SOGGA gives V6WPd in Cmmm, #65 a density of states within about 0.4 eV of the Fermi level of 0.915 states/eV per atom.

LDA predicts that Pt2Re2Se5Te3 in P3m1, #156 has a density of states within about 0.4 eV of the Fermi level of 0.670 states/eV per atom.